Fe2NiP (P1), Mo substituting for Fe (next to 7 Fe, 3 Ni and 4 P), 1 in 16
functional: DFT-PBEsol
remark: doubtful: it relaxed to a cell whose proportions differ from the given one's by over 8%
DOS near E_F (about ±0.4 eV): 0.815 states/eV per atom
spin polarization P close to the Fermi level: -18.83 %
total spin moment per cell: 26.92 μ_B
highest spin moment of any atom: 2.227 μ_B

L12-ordered CrPt3, substitutional Ge on the Pt site, 8.33% Ge substitution
functional: TASK
DOS near E_F (about ±0.4 eV): 0.846 states/eV per atom
spin polarization P close to the Fermi level: 62.44 %
total spin moment per cell: 13.53 μ_B
highest spin moment of any atom: 3.596 μ_B

Zr2WMoC4 (P2/m), neutral W-on-Mo antisite, 32-atom cell
functional: DFT-PBEsol
DOS near E_F (about ±0.4 eV): 0.304 states/eV per atom

SeTa2 (No. 129)
functional: HSE06+D3(BJ)
DOS near E_F (about ±0.4 eV): 0.385 states/eV per atom

CaGePd2Si (No. 107), substitutional Al on the Si site, 1 of 5 replaced
functional: DFT-HSE06
DOS near E_F (about ±0.4 eV): 0.414 states/eV per atom

NiTi3 (No. 44)
functional: HSE03
DOS near E_F (about ±0.4 eV): 0.846 states/eV per atom

Ti2CGe (R-3m), W substituting for Ti, 1 in 14
functional: MS-PBEl
DOS near E_F (about ±0.4 eV): 0.536 states/eV per atom

Pd3Sr2 (No. 15), substitutional Ba on the Sr site, 1 of 12 replaced
functional: DFT-HSE06
DOS near E_F (about ±0.4 eV): 0.215 states/eV per atom